Calculated properties

Compound, System, Method, Mean separation of the defect's lithium atom from 3 neighbouring nitrogen atoms [angstrom], net μ_spin [μ_B]
α-GaN, "nearest-neighbor Li_Ga–Mn_Ga pair, charge state -2, Cs symmetry", r2SCAN meta-GGA, 2.018, 4